First-principles data

compound  system  theory  remark  a_iso(¹⁴N) [MHz]  ¹⁴N anisotropic hyperfine constant b (A∥ = a + 2b) [MHz]  ¹⁴N nuclear quadrupole coupling constant [MHz]  quadrupolar asymmetry parameter ηQ  net spin within the atom's Voronoi cell [electrons]  s-orbital spin population in the atom's PAW sphere [electrons]
aluminum nitride  Zn_Al–Mg_Al complex, charge +1, spin 3/2, about C1 symmetry, nucleus: N with 3 Al at 1.88 to 1.92 Å and 1 Zn at 2.02 Å, 6.11 Å from the atom with the most spin  HSE06  the ground state is unsure  4.44  6.64  3.94  0.08  0.421  0.010